We ran MACE-MPA-0+D3(BJ) (machine-learned potential) on KTlHg2Sb2 (P-3m1) (remark: without LO-TO splitting) and found that its maximum zone-center phonon frequency (no LO-TO splitting) is 142 cm^-1.
We ran r2SCAN on ordered Hf0.5Ti0.5MoN (Pm) and found that its computed band-gap energy is 0.00 eV.
We ran GW (G₀W₀@HSE06) on KAgHgS2 (C2/m) (under biaxial strain of +1.5% in the (010) plane) and found that its computed direct band gap is 1.501 eV.
We ran LDA on LiLuNiPb (F-43m) and found that its hole eff. mass (directional harmonic avg.) is 0.248 m_0.
When HgMoF6 (Fm-3m) is calculated with rev-vdW-DF2 (remark: doubtful), the cell volume per atom is 35.1 Å³ per atom.
We ran r2SCAN+rVV10 on Ni3P2 (P-4m2) and found that its DOS near EF (about ±0.2 eV) is 0.709 states/eV per atom.
When GaB2NSb2 (P3m1) is calculated with PET-MAD-S 1.6 (machine-learned potential), the stiffness matrix element C44 is 55.50 GPa, the ν_VRH is 0.221, the polycrystalline longitudinal elastic wave velocity vl is 5.740 km/s, the polycrystalline transverse sound velocity is 3.435 km/s and the θD^el is 446.9 K.
When TiOsPb (Cmcm) is calculated with PBEsol+DMFT, the largest persistent d-electron local moment in the paramagnet is 0.160 Bohr magnetons, the largest instantaneous d-shell moment m_inst is 1.576 Bohr magnetons and the quasi-particle mass in units of the bare band mass is 1.138.
We ran B3PW91 on AlBiTe (Pnma) and found that its photon energy at which the absorption coefficient reaches 10 μm⁻¹ is 2.530 eV, its optical reflectance for 589 nm light is 32.98 %, its real part of the complex refractive index at 589 nm is 3.698, its k (589 nm) is 0.015, its real part of the complex refractive index at 193 nm is 1.315 and its k (193 nm) is 2.373.
We ran PBEsol on PdZnO2 (R-3m) (strained +5.4% in shear between [1-100] and [0001]) and found that its DOS near EF (about ±0.2 eV) is 0.676 states/eV per atom, its average band velocity magnitude at EF is 3.742 10⁵ m/s, its strain energy is 4.913 meV atom⁻¹ and its shearing stress (τ) is 2.506 GPa.
When NaGaBi (C2/m) is calculated with r2SCAN (remark: doubtful: the cell may not be fully relaxed), the average nearest-neighbor distance is 2.826 Å, the shortest Bi–neighbor distance in the first coordination shell is 2.826 Å and the d_max from Bi to its first coordination shell is 3.289 Å.
We ran r2SCAN on Na4Y2ScInS8 (C2/m) and found that its cell length a is 13.43 Å, its b lattice parameter is 7.777 Å, its lattice parameter c is 7.977 Å, its theoretical density is 3.300 g cm⁻³, its average nearest-neighbor distance is 2.714 Å and its β (conventional cell) is 124.0 °.
We ran CAM-B3LYP on stibnite Sb2S3 (Pnma) and found that its computed band-gap energy is 4.40 eV. Experiment gives it a band gap of 1.68 eV.
When CrPt (Pmma) (under biaxial strain of -1% in the (001) plane) is calculated with SevenNet-l3i5 (machine-learned potential), the cell volume per atom is 13.7 Å³ per atom.
We ran PBEsol on NbNi2 (Fd-3m) (under biaxial strain of +1.6% in the (001) plane) and found that its computed band-gap energy is 0.00 eV.
We ran PET-MAD-S 1.6 (machine-learned potential) on Ta3W13 (Amm2) (ε_[010] = +2%, uniaxial) and found that its cell volume per atom is 16.4 Å³ per atom.
We ran BEEF-vdW on La4Pb2O (I4/mmm) (at the lattice parameters of La4Sn2O) (remark: doubtful: the average over energy may be far from the value at the Fermi level itself, and can even change the other way) and found that its DOS near EF (about ±0.2 eV) is 1.284 states/eV per atom.
We ran SevenNet-l3i5 (machine-learned potential) on MgHg2Zn3Te6 (P3m1) (under biaxial strain of -1.2% in the (10-10) plane) and found that its cell volume per atom is 32.5 Å³ per atom.
When K4HClBr2 (P2/m) is calculated with r2SCAN, the minimum optical phonon frequency ω_min at the Γ point (imaginary modes negative) is 48.56 cm^-1.
We ran PBEsol on ordered Hg0.8Zn0.2Se0.2Te0.8 (I-4m2) and found that its G_Hill is 15.41 GPa, its Young's modulus (Voigt–Reuss–Hill average) is 41.53 GPa, its stiffness matrix element C11 is 70.76 GPa, its stiffness matrix element C12 is 26.08 GPa, its stiffness matrix element C13 is 39.21 GPa and its stiffness matrix element C33 is 56.60 GPa.
We ran SevenNet-0 (machine-learned potential) on TaW4Ru4 (I4/mmm) (remark: without LO-TO splitting) and found that its maximum zone-center phonon frequency (no LO-TO splitting) is 198 cm^-1.
When LaFeO3 (Imma) is calculated with HISS, the net magnetization is 1.00 Bohr magnetons per atom. When LaFeO3 (orthorhombic perovskite, Pnma) is measured, the saturation moment per atom is 0.0088 μB (single crystal, in a saturating field, weak ferromagnetic moment of canted antiferromagnet, bulk).
When BaCuZnGe2 (I-4m2) is calculated with optB88-vdW, the DOS near EF (about ±0.2 eV) is 0.328 states/eV per atom.
We ran r2SCAN on Nb11Ru (Immm) (-1.5% uniaxial strain along [010]) and found that its cell volume per atom is 17.4 Å³ per atom.